DFT results

At the r²SCAN with half a core hole level, an O atom (neighbours Ga at 1.83 Å (which has 4 O), Ga at 1.87 Å (4 O), Zn at 2.06 Å (4 O)) in reduced-density amorphous InGaZnO₄ (ρ = 4.75 g cm⁻³) (pristine structure from quench run 5, 1 eV line broadening, absolute energy scale set by the measured peak of ZnO) (remark: not checked against measurements; a learned potential made the glass) shows a peak cross-section of the O K-edge absorption (1st of 2 peaks) of 1.18 Mb and a peak cross-section of the O K-edge absorption (2nd of 2 peaks) of 0.85 Mb.